DFT results

At the BEEF-vdW level, MoAl7 in #10 shows a calculated energy gap of 0.00 eV.
At the WC level, SrMn2NAs in #63 shows a largest local magnetic moment (spin contribution) of 2.755 μ_B.
According to GGA-PBEsol, CsPd2H in #227 has a bulk modulus B0 of 68 GPa.
According to r²SCAN, Pb2PtSeS2 in #15 has an average volume per atom of 24.0 Å^3/atom.